DFT results

gaseous NbF2Cl⁻, anion of: chlorodifluoroniobium; ωB97M-V//ωB97X-D3(BJ) (remark: a ground state's spin is unsure); ground-state spin multiplicity: 4